Calculated properties

When an O atom (bonded to 2 In and 2 Ga; 2.46 Å from the defect) at an O vacancy holding one H (charge -1; as H on metal; the missing O was bonded to 1 In and 2 Ga; nearest metals Ga at 1.6 Å, In at 1.7 Å, Ga at 2.1 Å, Ga at 3.2 Å and Ga at 3.8 Å) in non-crystalline In-Ga oxide of metal composition In:Ga = 1:2 is calculated with r2SCAN (remark: not checked against measurements; a learned potential made the glass; metals trap two of the electrons, and in HSE06 such forms are almost never as stable as charge +1; without the cell's charged background, about 0.2 eV higher per unit of positive charge; with the core hole its sign may differ), the initial-state ΔBE(O 1s) vs. the O mean in the defect-free film is -0.32 eV and the change in the atom's initial-state O 1s binding energy on introducing the defect is -0.23 eV. We ran r2SCAN on an O atom (bonded to 2 Ga and 1 Zn; 3.04 Å from the defect) at an O vacancy holding two H (charge +2; as one H on metal and a hydroxyl; the missing O was bonded to 3 Ga; nearest metals Ga at 1.8 Å, Ga at 2.0 Å, Ga at 2.2 Å, Ga at 3.1 Å and Zn at 3.6 Å) in amorphous Ga-Zn oxide (Ga:Zn = 5:1) (remark: not checked against measurements; a learned potential made the glass; without the cell's charged background, about 0.2 eV higher per unit of positive charge; with the core hole its sign may differ) and found that its initial-state ΔBE(O 1s) vs. the O mean in the defect-free film is -0.08 eV and its change in the atom's initial-state O 1s binding energy on introducing the defect is 0.33 eV.